Cu$_2$ScAlCl$_8$ (C2) by PET-OMat-S (machine-learned potential) => transverse elastic wave velocity in the polycrystal 1.448 km s⁻¹, Debye temperature (elastic) 155.4 K
Ca$_2$CN$_2$BrI (Cm) by r²SCAN => formation energy -1.5 eV/atom
LiKPdH$_2$ (I4mm) by HSE06 (remark: doubtful: it includes the strain energy of another functional's geometry) => formation energy -0.3 eV/atom
RbLiMgO2 (C2/m) by GGA-PBEsol (remark: doubtful) => directionally averaged hole effective mass (harmonic mean) 3.005 mₑ
BiSbAlS$_4$Br (Cm) by Hartree-Fock+SOC => calculated E$_{gap}$ 7.1 eV
CsAgO$_2$ (C2/c), at the lattice parameters of RbAgO$_2$ by AK13 => average high-frequency dielectric constant 3.831, direction-averaged n(0) 1.957
Na$_2$SrO$_2$ (P-3m1) by HSE06+BSE => n(589 nm) with excitonic effects 1.998
K$_2$BaSnI$_6$ (R3), uniaxially strained by -1.6% along [11-20] by r²SCAN => volume per atom 49 Å3/atom